First-principles data

C2* decomposition to 2 C* over ruthenium (10-11)
functional: harmonic transition-state theory on rev-vdW-DF2
remark: this method missed its lab check on barriers
log10(k1/s⁻¹), forward step, T = 200 °C: 7.1
log10(k1/s⁻¹), forward step, T = 300 °C: 8.2
log10(k1/s⁻¹), forward step, T = 400 °C: 8.9
log10(k_rev/s⁻¹) at 300 °C, per site at unit coverages: -5.7